formula; symmetry; case; functional; remark; result
the aqueous cleavage of the Si-Si bond of Si(SiH3)2(OH)-SiH3 (a cluster model of silicon) by F⁻; -; 1 further explicit water, etchant at 1 mol/L, associative path; PBE0-D3(BJ)/SMD//B3LYP-D4; "this method missed its lab check; B3LYP-D4 and ωB97M-V disagree, so the saddle may be misplaced; with so few waters the separated reactants lie too high, so the etchant seems too reactive"; "Gibbs energy barrier at 25 °C (largest rise from the reactants or any minimum reached first) 42.2 kJ/mol; log10 of the Eyring rate per bond in s⁻¹ (25 °C, 1 mol/L of etchant) 5.4"
Ni3Ti-type HfPt₃; -; DFT-r2SCAN optimised crystal structure; r2SCAN + spin-orbit coupling; -; "ballistic conductance per area (across the (0001) plane) 0.116 ×10¹⁵ S/m²; ballistic conductance per area (across the (10-10) plane) 0.0703 ×10¹⁵ S/m²; ballistic conductance per area (across the (11-20) plane) 0.0714 ×10¹⁵ S/m²; ballistic conductance per area (across the (10-11) plane) 0.0833 ×10¹⁵ S/m²"
beta-Ga2O3; C2/m; La on Ga's site, octahedral Ga site, neutral, 1e20 defects/cm³; r2SCAN + T-matrix and Boltzmann transport; "this method missed its lab check; the longest shear waves are probably too slow"; mean phonon-defect scattering rate from the force-constant change alone (1 THz) 1.5 ns⁻¹
hydrogen in-diffusion at Rh(111); -; most weakly bound H adatom at a coverage of 14.2 atoms/nm² (8 per cell), the rest remaining adsorbed, from its most stable surface site to its most stable subsurface site within 2.15 Å of the surface; RPBE on rescaled rev-vdW-DF2 geometries; not checked against measurements; overall barrier (without zero-point energy) 0.73 eV
layer-ordered wurtzite ZnO with Mg on 50% of cation sites, all in every second (0001) cation layer; -; no applied stress, Zn₂₄Mg₂₄O₄₈ supercell, polarization reversed uniformly by way of the layered hexagonal phase; DFT (r2SCAN); -; spontaneous polarization (half the charge switched along c) 79.8 μC/cm²
gaseous NiCl(NH2); -; name: amidochloronickel; ωB97M-V//ωB97X-D3(BJ); not checked against measurements; "vertical electron affinity 1.96 eV; adiabatic electron affinity 2.02 eV; anion vertical detachment energy 2.06 eV"
interstitial H in amorphous In-Ga-Zn oxide (In:Ga:Zn = 2:1:3); -; 162-atom sample no. 1, Fermi level at the conduction band minimum, against ½H2; DFT (r2SCAN); "a learned potential made the glass; not checked against measurements; includes a lasting rearrangement of the glass"; formation energy at the most stable site (charge -1, as a hydroxyl beside two trapped electrons) 0.89 eV
non-crystalline In–Ga–Zn oxide with [In]:[Ga]:[Zn] = 1:2:1; -; O atom (neighbours Ga at 1.85 Å (which has 5 O), Zn at 1.91 Å (4 O), In at 2.13 Å (7 O)), defect-free, melt-quenched sample 2, broadened by 1 eV, energy scale aligned to the experimental peak of ZnO; LAK with a full core hole on r2SCAN geometries; "not checked against measurements; a learned potential made the glass"; "peak cross-section of the O K-edge absorption (1st of 3 peaks) 1.20 Mb; peak cross-section of the O K-edge absorption (2nd of 3 peaks) 0.77 Mb; peak cross-section of the O K-edge absorption (3rd of 3 peaks) 0.46 Mb"
gaseous Ir(CO)2(NO)⁺; -; doublet, cation of: dicarbonyl(nitrosyl)iridium; ωB97X-D3(BJ); -; "zero-point energy 0.653 eV; lowest harmonic wavenumber 46 cm-1; highest harmonic wavenumber 2300 cm-1"
the Ni adatom on Al/Ni-terminated CsCl-type NiAl(211); -; ideal cut; DFT (r2SCAN); "this method missed its lab check on pure metals' adatoms; its lowest form is Ni on Al's site plus Al adatom; uses lower magnetic states in which it wasn't relaxed"; migration barrier counted from the lowest metastable state on its path (across [01-1]) 0.48 eV
amorphous SiO2 with 4.1 OH per nm²; -; "etch step (*O)2SiF2 + FNO(g) → (*O)SiF3 + *ONO (FNO breaking the Si-O back bond; once the site has reacted with 1 HF), at the Si that starts bonded to F at 1.57, F at 1.58, O at 1.60 and O at 1.61 Å, whose 1.61 Å bond breaks, 1.45 nm² cell"; HSE06-D3(BJ)//r2SCAN+rVV10 with a CCSD(T) cluster correction; "not checked against measurements; one patch of a glass that a learned potential made; one site of one small amorphous model; the surface is metastable, as it has a lower form"; "adsorption energy before reaction (negative if bound) -0.46 eV; reaction energy (from the separated reactants to the product) -0.43 eV"
reaction Al(MeCp)I* → Al(MeCp)* + I* on Al/Sc-terminated Al3Sc(111); -; -; r2SCAN+rVV10//rev-vdW-DF2; "the same calculation in rev-vdW-DF2 missed its lab check; an adsorbate has partly split"; activation barrier from the adsorbed reactant 0.05 eV
interstitial H near the interface of amorphous Al2O3 on β-Ga2O3(-201); -; 4.0 Å into the β-Ga2O3 from interface 2, bonded to 1 O at charge +1, bonded to 2 Ga at charge -1; HISS; "one site in one model; shallow levels aren't counted"; "stable charge with the Fermi level at the VBM of β-Ga2O3 1 e; stable charge with the Fermi level at the CBM of β-Ga2O3 -1 e"
oxidative attack of H₂O₂ on the Si–Si bond of SiH₂(OH)–Si(OH)₃ (a cluster representing silicon) in water; -; reactants plus 3 explicit H2O, etchant conc. 1 M, multistep oxidative route; ωB97M-V/SMD//B3LYP-D4; this method missed its lab check; "Gibbs energy barrier at 25 °C (largest rise from the reactants or any minimum reached first) 86.3 kJ/mol; log10 of the Eyring rate per bond in s⁻¹ (25 °C, 1 mol/L of etchant) -2.3; log10 of the second-order Eyring rate constant per bond in L mol⁻¹ s⁻¹ (25 °C, dilute limit) -2.3"
gas-phase reaction InH2(NH2) → InH2 + NH2; -; -; PBE0-D3(BJ); not checked against measurements; "bond dissociation enthalpy at 298 K 313.1 kJ/mol; reaction entropy at 298 K and 1 bar 147 J/(mol K)"
Al₃Ta; #139; stoichiometric, D0_22 structure; r2SCAN + transition-state theory with r2SCAN vibrations; "this method missed its lab check on diffusion in compounds; a lower path may exist"; "Arrhenius activation energy at 300 °C of the net-transport (not tracer) diffusivity of Ta (in the basal plane) 4.32 eV; log10 of the net-transport (not tracer) diffusivity of Ta in cm²/s at 100 °C (in the basal plane) -59.0; log10 of the net-transport (not tracer) diffusivity of Ta in cm²/s at 300 °C (in the basal plane) -38.6; log10 of the net-transport (not tracer) diffusivity of Ta in cm²/s at 400 °C (in the basal plane) -32.9; prefactor of the net-transport (not tracer) diffusivity of Ta (in the basal plane) 0.3 cm²/s; activation volume of the net-transport (not tracer) diffusivity of Ta (in the basal plane) 1.62 atomic volumes"